compound & symmetry & method & result \\
\hline
Zr$_{5}$PtZn$_{4}$ intermetallic & #123 & r2SCAN & Zr–Pt nearest-neighbor distance 2.87 Å; Zr–Zn nearest-neighbor distance 2.87 Å \\
TiNi4Ir & C2/m & r2SCAN & Ni–Ir nearest-neighbor distance 2.51 Å; Ni–Ni nearest-neighbor distance 2.51 Å; Ti–Ni nearest-neighbor distance 2.55 Å \\
cadmium metastannate & #62 & r2SCAN & Sn–O nearest-neighbor distance 2.06 Å; Cd–O nearest-neighbor distance 2.25 Å \\
MgPd$_{2}$Ga$_{2}$ intermetallic & #127 & r2SCAN & Pd–Ga nearest-neighbor distance 2.54 Å; Mg–Ga nearest-neighbor distance 2.84 Å \\